Simulation summary

RbGaH4 (space group F-43m), on the lattice of CsGaH4; DFT (PBEsol); static dielectric constant 8.0